Computed values

| Formula | Symmetry | Case | Functional | Result |
|---|---|---|---|---|
| orthorhombic iridium disulphide | Pnma | As-for-S substitution (AsS) (site 4 of 4), substituted fraction x = 1/32 | GGA-PBEsol | lattice parameter along the a axis 19.67 Å; b lattice parameter 3.586 Å; unit-cell parameter c 5.609 Å; ⟨dNN⟩ (dopant site, 3-fold coordination) 2.441 Å; relative change in volume per atom 0.142 % |
| monoclinic ordered Zr0.5Ti0.5Se2 | P2/m | freestanding sheet, 1 ML | PBE+D3(BJ) | mean distance to the closest neighbouring atom 2.592 Å; out-of-plane distance between the outermost atoms 3.208 Å; lattice parameter along the a axis 3.625 Å; b lattice parameter 6.283 Å |